Computed values

[MACE-MPA-0 (machine-learned potential)] GaAlBi2 in Cm: lowest optical phonon frequency at Γ (imaginary shown as negative) = 33.81 cm^-1
[SevenNet-l3i5 (machine-learned potential)] tetragonal PNbS₄ in I4̄, tetragonal, -2% biaxial strain in the (001) plane: lowest optical phonon frequency at Γ (imaginary shown as negative) = 70.36 cm^-1
[PBEsol] orthorhombic TiSi in Cmmm, orthorhombic, +2.25% biaxial strain in the (001) plane, other dimensions held: lowest optical phonon frequency at Γ (imaginary shown as negative) = 130.7 cm^-1
[PET-MAD-S 1.6 (machine-learned potential)] beta-Ti3Au in Pm-3n, +1.6% biaxial strain in the (001) plane, other dimensions held: lowest optical phonon frequency at Γ (imaginary shown as negative) = 95.38 cm^-1
[PBEsol] orthorhombic ZrTiO₄ in Cmmm, orthorhombic, +1.6% biaxial strain in the (100) plane: lowest optical phonon frequency at Γ (imaginary shown as negative) = -245.8 cm^-1
[PBE+D3(BJ)] hexagonal WMoSe₄ in P6̄m2, hexagonal, +1.2% biaxial strain in the (0001) plane: lowest optical phonon frequency at Γ (imaginary shown as negative) = 27.51 cm^-1
[PET-OMat-S (machine-learned potential)] TiTa2NbO8 in Cmmm: lowest optical phonon frequency at Γ (imaginary shown as negative) = 100.5 cm^-1
[PET-MAD-S 1.6 (machine-learned potential)] orthorhombic NbW₂Ga₆ in C222, orthorhombic: lowest optical phonon frequency at Γ (imaginary shown as negative) = -30.65 cm^-1
[MACE-MPA-0 (machine-learned potential)] rutile MoO₂ in P4₂/mnm, tetragonal: lowest optical phonon frequency at Γ (imaginary shown as negative) = 122.2 cm^-1
[PBEsol] hexagonal ReO₃ in P6₃22, hexagonal, +3% biaxial strain in the (0001) plane, other dimensions held: lowest optical phonon frequency at Γ (imaginary shown as negative) = 204.3 cm^-1
[PBEsol] tetragonal GeSi₃ in P4̄m2, tetragonal, -4.5% biaxial strain in the (001) plane: lowest optical phonon frequency at Γ (imaginary shown as negative) = 104.4 cm^-1
[GFN1-xTB (tight binding)] rhombohedral Ga₅SbAs₄ in R3m, rhombohedral: lowest optical phonon frequency at Γ (imaginary shown as negative) = 25.88 cm^-1
[PBE] trigonal GaAl₂PAs₂ in P3m1, trigonal, +1.5% uniaxial strain along [0001]: lowest optical phonon frequency at Γ (imaginary shown as negative) = 64.49 cm^-1
[r2SCAN] In₂SeS, atomically thin sheet: lowest optical phonon frequency at Γ (imaginary shown as negative) = 42.29 cm^-1
[PET-OMat-S (machine-learned potential)] tetragonal CdZn₃SeTe₃ in P4/mmm, tetragonal: lowest optical phonon frequency at Γ (imaginary shown as negative) = -102.5 cm^-1
[MACE-MPA-0+D3(BJ) (machine-learned potential)] tetragonal CaZnO₂ in P4̄m2, tetragonal, -0.75% biaxial strain in the (001) plane: lowest optical phonon frequency at Γ (imaginary shown as negative) = 185.4 cm^-1